[r2SCAN] MgGa2SiAs4 (I-42m), (102) surface: γ_surf = 0.71 J m-2